Computed values

PBEsol gives a (010) surface slab of La<sub>5</sub>FeAg<sub>2</sub> (with a thickness of about 12 Å, orientation given in the ordered crystal's own axes) a lattice parameter a of 4.090 Å, a lattice constant b of 9.054 Å, an avg. NN distance r<sub>NN</sub> of 2.785 Å and a distance between the outermost atomic planes of 10.64 Å.
r2SCAN gives Ti2NbGe2 (P4/mbm) a lattice parameter a of 6.818 Å and a lattice parameter c of 3.476 Å.
rVV10 predicts that the Fe<sub>Mo</sub> defect in TiMo<sub>2</sub>TaS<sub>8</sub> (No. 187) (1/6 substitution) has a lattice parameter a of 3.291 Å, a lattice parameter c of 24.38 Å, an average of the 6 shortest interatomic distances from the doping site of 2.358 Å and a volume change per atom of -0.652 %.
r²SCAN+rVV10 predicts that the Mg<sub>Sb</sub> defect (site 1 of 2) in hexagonal GeSb<sub>4</sub>Te<sub>7</sub> (No. 164) (1/16 substitution) has a lattice parameter a of 4.249 Å, a lattice parameter c of 24.00 Å, an average of the 6 shortest interatomic distances from the doping site of 2.993 Å and a volume change per atom of -1.526 %.
PBEsol gives PuCu<sub>2</sub>Si<sub>2</sub> (No. 139) (remark: not the ground state) a lattice parameter a of 3.942 Å and a lattice parameter c of 9.868 Å.
r2SCAN gives the In<sub>Pd</sub> defect (13-fold site) in Pd<sub>6</sub>CuSn<sub>2</sub> (No. 136) (1/24 substitution) a lattice parameter a of 8.210 Å, a lattice parameter c of 4.226 Å, an average of the 13 shortest interatomic distances from the doping site of 2.871 Å and a volume change per atom of 1.482 %.
r2SCAN predicts that Ca<sub>3</sub>BSbO<sub>3</sub> (No. 194) has a lattice parameter a of 5.132 Å and a lattice parameter c of 12.78 Å.
r2SCAN gives Ti substituting for Sn in A15 V3Sn (Pm-3n) (25% Ti) a lattice parameter a of 4.915 Å, an average of the 12 shortest interatomic distances from the doping site of 2.680 Å and a volume change per atom of -1.243 %.